Simulation summary

formula, case, method, remark, C-H bond length in the transition state (breaking bond) [Å], "transition-state imaginary-mode wavenumber with immobile slab atoms, sign dropped [cm⁻¹]", net Bader charge on the adsorbate in the activated complex [e], ZPE difference between transition state and initial state [eV]
"H atom transfer from adsorbed CH2CH to the Al-terminated NiAl(100) surface, leaving C2H2*", -, rev-vdW-DF2, -, 1.82, 610, -2.30, -0.10
reaction Rh(CH2CHCHCH2)(Cp)* → Rh(CH2CHCCH2)(Cp)* + H* on Rh(111) precovered with 1.9 (Cp) per nm², 1.57 nm² cell, rev-vdW-DF2, DFT didn't follow the whole path, 1.53, 818, -0.45, -0.18
the reaction Ir(cod)(Cp)* → Ir(cyclo[CCH2CH2CHCHCH2CH2CH])(Cp)* + H* on Ir(111) precovered with 1.2 (Cp) per nm², "1.61 nm² cell, cod: 1,5-cyclooctadiene", rev-vdW-DF2, -, 1.67, 824, 0.07, -0.18